First-principles data

Calculations on intermetallic Sr$_{2}$Zn$_{2}$Bi$_{3}$ (C2/m) with r2SCAN+rVV10 yield a V/N of 30.3 A^3/atom. With r²SCAN, we obtain for intermetallic ScTi$_{3}$Rh$_{4}$ (P4/mmm) a g(E$_{F}$) of 0.99 per eV per atom. Calculations on intermetallic La$_{3}$Co$_{3}$In (Cmcm) with r²SCAN yield a heat of formation of -0.10 eV/atom. With r2SCAN+rVV10, we obtain for Tl2TbScTe4 (P2/m) (remark: 4f levels left out) a hull distance of 8 meV atom⁻¹, a mass density of 7.14 g cm⁻³ and an energy of formation including the spin-orbit interaction of -1.116 eV/atom. With r²SCAN, we obtain for intermetallic Fe$_{2}$RhAu (P4/mmm) a Fe atomic magnetic moment μ(Fe) of 3.26 μ_B, a Rh atomic magnetic moment μ(Rh) of 0.81 μ_B and an Au atomic magnetic moment μ(Au) of 0.15 μ_B. Calculations on Ti$_{2}$SbSe$_{6}$ (C2/m) with r2SCAN+rVV10 yield a position of the reflectivity dip of 510 nm and a reflectance at the dip minimum of 27 %. Calculations on the copper zirconium telluride Cu$_{2}$ZrTe$_{3}$ (P2$_{1}$/m) with HSE yield a computed band-gap energy of 0.41 eV. With r2SCAN+rVV10, we obtain for Sr2LaSe3 (P-3m1) an ε$_{1}$ at 633 nm of 2.3 and an ε$_{2}$ at 633 nm of 3.1. Calculations on UHSe (P$\bar{6}$m2) with r²SCAN yield a μ_0M_s of 0.64 T and a spin polarisation at the Fermi level of 92 %. Calculations on Zr4GeC2 (Cmcm) with r²SCAN yield a free-carrier plasma frequency of 3.22 eV, an rms Fermi velocity ⟨v_F²⟩^(1/2) of 3.85 ×10⁵ m/s, a ρ$_{0}$ × λ of 19.2 ×10⁻¹⁶ Ω m², a plasma frequency along the direction where it is lowest of 2.77 eV, a maximum Drude plasma frequency of 3.78 eV and an electrical resistivity times electron mean free path (ρ·λ) for transport along the best axis of 14.1 ×10⁻¹⁶ Ω m². With r2SCAN with spin–orbit coupling, we obtain for the potassium lead zinc selenide K$_{2}$PbZn$_{2}$Se$_{4}$ (C2/m) a hole-band spin splitting of 0.00 meV, a coefficient α of the SOC-induced valence-band spin splitting of 0.00 eV Å, a conduction-electron spin splitting of 0.00 meV and a spin-splitting coefficient α for conduction electrons of 0.00 eV Å. Calculations on ordered Sc$_{1.5}$In$_{0.5}$N (P6$_{3}$/mmc) with r²SCAN yield an absorptive part of the interband relative permittivity at 0.5 eV of 19, an absorptive part of the interband relative permittivity at 0.75 eV of 11, an absorptive part of the interband relative permittivity at 1 eV of 17, an absorptive part of the interband relative permittivity at 1.25 eV of 14, an absorptive part of the interband relative permittivity at 1.5 eV of 14 and an absorptive part of the interband relative permittivity at 2 eV of 14. Calculations on KLiTiF6 (P312) with r2SCAN shifted to the HSE06 gap yield an absorption threshold for vertical transitions at α = 1 μm⁻¹ of 7.35 eV, a computed absorption threshold measured from the band-gap energy of 0.03 eV, an absorption threshold for vertical transitions at α = 10 μm⁻¹ of 7.44 eV, a coefficient of direct absorption for 589 nm light of 0.00 per μm and a theoretical maximum power conversion efficiency of a 0.5 μm thick solar cell from direct absorption of 0.0 %. With r²SCAN, we obtain for Ca$_{8}$P$_{5}$Se (I$\bar{4}$) an average QTAIM atomic volume of Ca of 14.2 Å^3, an average QTAIM atomic volume of P of 36.9 Å^3 and an average QTAIM atomic volume of Se of 36.2 Å^3. With r2SCAN shifted to the HSE06 gap, we obtain for AgHfGeO$_{5}$ (C2/c) a zero-frequency electronic refractive index of 2.13, an electronic part of the relative permittivity (ε$_{el}$) of 4.53, an optical constant n at 589 nm of 2.51, a double refraction at long wavelengths of 0.265, an optical birefringence at 589 nm of 0.490 and an absorption threshold for vertical transitions at α = 1 μm⁻¹ of 2.24 eV. Calculations on Rb3NaZn2F8 (P-3m1) with r2SCAN shifted to the HSE06 gap yield an absorption threshold for vertical transitions at α = 1 μm⁻¹ of 7.19 eV, a computed absorption threshold measured from the band-gap energy of 0.03 eV, an absorption threshold for vertical transitions at α = 10 μm⁻¹ of 8.65 eV, a coefficient of direct absorption for 589 nm light of 0.00 per μm and a theoretical maximum power conversion efficiency of a 0.5 μm thick solar cell from direct absorption of 0.0 %.